We ran a mean-field microkinetic model on r2SCAN+rVV10//rev-vdW-DF2 (worse than guessing on published processes) on thermal ALD of iridium films on Ir(211) from the β-diketonate precursor Ir(acac)(CO)₂ with N₂H₄ as the second reactant (doses: 10 Pa for 2 s then 100 Pa for 10 s, with 5 s purges, acac: acetylacetonate) (remark: this model missed its lab check; every site acts as a step edge in the model; the precursor already loosens a ligand as it lands; the model has no sink for the precursor's carbon, so any that stays limits growth; self-limited growth) and found that its net number of Ir atoms deposited per unit area per cycle at 400 °C is 4.8 atoms/nm².